Compound  Symmetry  System  Theory  n (film, λ = 633 nm)  Extinction coefficient k of the film at 633 nm
CaHgTi₂O₆  P4₂/nmc  gap: G0W0, wavelength: 633, pitch: 285, height: 316  r2SCAN with the gap of G0W0 from r2SCAN, with independent particles  2.47  0.00